Calculations on a C-on-O substitution (C_O) in corundum-type Ga2O3 (q = -1, spin S = 1/2) with r2SCAN yield a distance from C to Ga (the 2 nearest Ga) of 1.93 Å, a stretching force constant between C and Ga (the 2 nearest Ga) of 12.8 eV/Å², a distance from C to Ga (the 3rd to 4th nearest Ga) of 2.05 Å and a stretching force constant between C and Ga (the 3rd to 4th nearest Ga) of 5.2 eV/Å².